Computed values

| Compound | Space group | Case | Theory | Result |
|---|---|---|---|---|
| ordered Sn0.6Ge0.3Si0.1 | Cm | neutral tin vacancy (site 3 of 6), calculated in a cell of 30 atoms | r²SCAN | average outward displacement of the defect's nearest neighbors -0.532 Å; displacement d_max of the most displaced host atom 0.645 Å |
| RhRuSr2Si2 | P-4m2 | germanium-on-silicon substitution, dopant: Ge, 25% | HLE17 | N(E) within ~0.4 eV of EF 0.524 states/eV per atom |
| GaNi2Y | R-3m | (10-10)-oriented surface, film thickness 11.8 Å | r²SCAN | WF 3.67 eV |
| PtAuAg2 | Pmm2 | - | N12 | N(E) within ~0.4 eV of EF 0.371 states/eV per atom |